First-principles data

1. clean W(110) surface, reaction Hf(NMe2)4 → C8H23HfN4* + H* (by C-H scission; Hf(NMe2)4 = tetrakis(dimethylamido)hafnium) at a full inhibitor layer of (tert-butyl)(dimethylamino)dimethylsilane (bound by SiMe2(tBu)(NMe2) → SiC8H20N* + ½ H2; 2.0 per nm²), cell footprint 1.48 nm², gas pressure set to 10 Pa: transition-state theory on r2SCAN+rVV10 (remark: not checked against measurements; a product has no bond to the surface, and might desorb; assumes that the H is carried off; the inhibitors move aside, over an unknown barrier; with estimated vibrations) log10 of the site-normalised net rate (s⁻¹) at 150 °C, parallel reactions not considered -25.2, log10 of the site-normalised net rate (s⁻¹) at 250 °C, parallel reactions not considered -21.7, log10 of the site-normalised net rate (s⁻¹) at 350 °C, parallel reactions not considered -19.3
2. chlorinated monoclinic HfO2(-111), with 2.3 terminal Cl and 6.9 bridging Cl per nm², Mo(CO)6 adsorbed, 1.31 nm² cell, gas at 10 Pa: transition-state theory on ωB97M-V//r2SCAN+rVV10 (remark: not checked against measurements; includes the strain of a crowded layer) log10 of the fractional coverage of physisorbed or chemisorbed intact molecules in equilibrium with the gas at 250 °C, not counting reactions -8.4
3. TiN(111) surface with a full O monolayer at bulk-continuation N sites, one in three O present as O-H, reaction C5H13O3Si* + H2O → C5H14O3Si + OH* at a full inhibitor layer of trimethoxy(propyl)silane (bound by Si(nPr)(OMe)3 + H* → SiC5H13O2* + CH4O; 1.8 per nm²), supercell area of 1.62 nm²: rev-vdW-DF2//r2SCAN+rVV10 (remark: r2SCAN+rVV10 missed its lab check on layers' densities and losses) reaction energy from the separated reactants to the adsorbed products -0.44 eV, net reaction energy with reactants and products at infinite separation 1.09 eV, product desorption energy 1.52 eV
4. clean Cu(111) surface, reaction CoCp(CO)2 → Co(C5H5)(CO)* + CO* (CoCp(CO)2 = dicarbonyl(cyclopentadienyl)cobalt) at a full inhibitor layer of acetylacetone (enol) (bound by Hacac → C5H7O2* + ½ H2; 2.7 per nm²), supercell area of 1.48 nm²: r2SCAN+rVV10 (remark: not checked against measurements; a higher saddle may lie on the way; the inhibitors move aside, over an unknown barrier) saddle-point energy relative to the isolated reactants -0.55 eV, activation energy from the adsorbed state 0.21 eV, shift of the transition-state energy by the inhibitor, inhibited less uninhibited surface, each at its best site 0.53 eV
5. (2×1)-reconstructed Si(100) with each dimer capped by one NH₂ and one H (NH₂ groups all on the same side of the row), reaction N-H* + HfCl4 → N-HfCl3* + HCl, cell footprint 1.18 nm², gas pressure set to 10 Pa: transition-state theory on rev-vdW-DF2//r2SCAN+rVV10 (remark: this method missed its lab check on sticking probabilities; with estimated vibrations) log10 of the rate constant from the adsorbed state in s⁻¹ at 250 °C 3.9
6. hydroxylated (0001) face of hexagonal La₂O₃ at an areal OH density of 10.0 nm⁻², reaction O-H* + MoCl5 → O-MoCl4* + HCl at a full inhibitor layer of butanethiol (bound by BuSH + OH* → C4H9S* + H2O; 5.8 per nm²), cell footprint 1.20 nm², gas pressure set to 10 Pa: transition-state theory on rev-vdW-DF2//r2SCAN+rVV10 (remark: not checked against measurements; from a constrained structure, not a true saddle; the slab has a lower form; the surface has many forms, and lower ones may exist; with estimated vibrations) log10 of the rate constant from the adsorbed state in s⁻¹ at 400 °C -24.1
7. disordered RuO₂/Ru(0001) with 3.8 OH nm⁻², a stand-in for ruthenium's native oxide, reaction [C2H3O2]* + Ru(EtCp)2 → EtCp* + [C2H3O2]Ru(EtCp) (Ru(EtCp)2 = bis(ethylcyclopentadienyl)ruthenium) at a full inhibitor layer of acetic acid (bound by AcOH + OH* → C2H3O2* + H2O; 3.8 per nm²), cell footprint 1.57 nm², gas pressure set to 10 Pa: transition-state theory on r2SCAN+rVV10 (remark: not checked against measurements; no saddle was found; one patch of a glass that a learned potential made; the products lie above the transition state; with estimated vibrations) log10 of the site-normalised net rate (s⁻¹) at 150 °C, parallel reactions not considered -28.4, log10 of the site-normalised net rate (s⁻¹) at 250 °C, parallel reactions not considered -22.4, log10 of the site-normalised net rate (s⁻¹) at 350 °C, parallel reactions not considered -18.3
8. amorphous WO₃ with 4.1 OH/nm² (native-oxide model for W) after O-H* + MoOF₄ → O-MoOF₃* + HF, reaction MoOF3* + H2 → MoHF3(OH)*, cell footprint 1.46 nm², gas pressure set to 10 Pa: transition-state theory on ωB97M-V//r2SCAN+rVV10 (remark: not checked against measurements; from a constrained structure, not a true saddle; one patch of a glass that a learned potential made; the precursor's own reaction is doubtful; the product can fall back, so it assumes a further step that takes 1 s; with estimated vibrations) log10 of the site-normalised net rate (s⁻¹) at 150 °C, parallel reactions not considered -23.2, log10 of the site-normalised net rate (s⁻¹) at 250 °C, parallel reactions not considered -19.7, log10 of the site-normalised net rate (s⁻¹) at 350 °C, parallel reactions not considered -18.4, log10 of the site-normalised net rate (s⁻¹) at 450 °C, parallel reactions not considered -17.4
9. a-SiO₂ with a surface OH coverage of 4.1 per nm², reaction O-H* + Ru(EtCp)2 → O-Ru(EtCp)* + EtCpH (Ru(EtCp)2 = bis(ethylcyclopentadienyl)ruthenium) at a full inhibitor layer of butyl(dimethylamino)dimethylsilane (bound by SiMe2(nBu)(NMe2) + H* → SiC6H15* + C2H7N; 2.1 per nm²), cell footprint 1.45 nm², gas pressure set to 10 Pa: transition-state theory on optB88-vdW//r2SCAN+rVV10 (remark: not checked against measurements; one patch of a glass that a learned potential made; the separated products may be too high; the slab has a lower form; with estimated vibrations) 250 °C desorption rate constant of the gaseous product, as log10(k/s⁻¹) 11.8
10. bare Ru(0001), reaction SiH2(NEt2)2 → SiH(NEt2)2* + H* (SiH2(NEt2)2 = bis(diethylamino)silane) at a full inhibitor layer of butanethiol (bound by BuSH → C4H9S* + ½ H2; 5.7 per nm²), less one molecule per cell,, 1.57 nm² cell, gas at 10 Pa: transition-state theory on rev-vdW-DF2//r2SCAN+rVV10 (remark: not checked against measurements; an unconfirmed saddle; with estimated vibrations) Arrhenius parameter E_a for the rate constant from the adsorbed state at 250 °C 1.38 eV, log10 of the rate constant from the adsorbed state in s⁻¹ at 250 °C -1.9, log10 of the backward rate constant (s⁻¹) at 250 °C 10.7, log10 γ (γ = reaction probability per collision) at 250 °C -16.2
11. hydroxylated monoclinic ZrO2(-111), with 4.5 bridging OH per nm², carrying the product of Ru(C6H6)(chd) → Ru(C6H6)* + chd, reaction Ru(C6H6)* + H2 → RuH(C6H6·H)*, cell footprint 1.33 nm², gas pressure set to 10 Pa: transition-state theory on optB88-vdW//r2SCAN+rVV10 (remark: not checked against measurements; a lower path may exist; the path runs on past a lower product; with estimated vibrations) log10 of the backward rate constant (s⁻¹) at 250 °C 11.0
12. wurtzite CoO(0001) with 5.7 bridging OH per nm² (a model of cobalt's native oxide) versus amorphous SiO2 with 4.1 OH per nm², initial uptake of bis(cyclopentadienyl)dimethylhafnium with no inhibitor, precursor at 10 Pa: transition-state theory on rev-vdW-DF2//r2SCAN+rVV10 (no better than guessing on published processes) (remark: this method missed its lab check on sticking probabilities; first steps on ideal surfaces, not a film's selectivity; one patch of a glass that a learned potential made; the slab has a lower form; this approach missed its lab check on selectivity; this method nearly closes the oxide's gap; uptake on oxidised Co is rough) log10 of the uptake rate on oxidised Co over that on SiO₂ at 150 °C -3.8, log10 of the uptake rate on oxidised Co over that on SiO₂ at 250 °C -4.7, log10 of the uptake rate on oxidised Co over that on SiO₂ at 350 °C -4.6